DFT results

Compound & Space group & Case & Functional & Remark & Result \\
\hline
zinc-blende ZnS & F-43m & Al on Zn's site next to a vacancy of S, charge -1, atom: S with 1 Al at 2.32 Å and 3 Zn at 2.33 to 2.38 Å, 2.3 Å from the defect & r2SCAN ΔSCF & such values missed their lab check, which had only other elements & core-level S 2p binding-energy shift (relative to the perfect crystal) -0.23 eV; initial-state part of the S 2p shift (relative to the perfect crystal) -0.20 eV; final-state (screening) part of the S 2p shift (relative to the perfect crystal) -0.03 eV \\
2H-molybdenum disulfide & - & missing S atom complexed with W incorporated on the Mo sublattice, 2H polytype, at the measured lattice, charge 0, atom: S with 1 W at 2.38 Å and 2 Mo at 2.41 to 2.42 Å, 2.4 Å from the defect & HSE06 ΔSCF on r2SCAN geometries & such values missed their lab check, which had only other elements & core-level S 2p binding-energy shift (relative to the perfect crystal) 0.12 eV \\
CuAu-I ordered InGaAs2 & #115 & missing As atom complexed with S incorporated on the As sublattice, In and Ga in alternate (001) planes (the real alloy is mostly random), charge 0, atom: S with 2 Ga at 2.41 to 2.42 Å and 1 In at 2.58 Å, part of the defect & PBEsol ΔSCF on r2SCAN geometries & such values missed their lab check, which had only other elements; one k-point can split like atoms by about 0.3 eV & core-level S 2p binding-energy shift (relative to S on As's site at charge +1) -0.61 eV \\
GaAs (gallium arsenide) & - & S incorporated on the As sublattice complexed with an As antisite on the Ga site, charge +1, atom: S with 3 Ga at 2.35 to 2.36 Å, part of the defect & r2SCAN ΔSCF & such values missed their lab check, which had only other elements; one k-point can split like atoms by about 0.3 eV & core-level S 2p binding-energy shift (relative to S on As's site at charge +1) -0.86 eV; initial-state part of the S 2p shift (relative to S on As's site at charge +1) -0.98 eV; final-state (screening) part of the S 2p shift (relative to S on As's site at charge +1) 0.12 eV \\
amorphous HfO2 on monolayer WS2 & - & S atom (bonded to 3 W at 2.37 Å; 3.2 Å from the defect's centre; 1.4 Å into the monolayer WS2 from the other interface) at an S vacancy (charge 0; 1.5 Å into the monolayer WS2 from the interface) in a stack & r2SCAN ΔSCF on HSE06+D3(BJ) geometries & atoms' shifts narrowly missed their lab check; one small model of the interface & core-level S 2p binding-energy shift (relative to the same atom without the defect) -0.07 eV \\
cubic C (carbon) & #227 & S substitutional complexed with a N substitutional, charge +1, atom: S with 3 C at 1.67 to 1.68 Å and 1 N at 2.15 Å, part of the defect & HSE06 ΔSCF on r2SCAN geometries & such values missed their lab check, which had only other elements; one k-point can split like atoms by about 0.3 eV & core-level S 2p binding-energy shift (relative to S on C's site at charge +2) -3.81 eV \\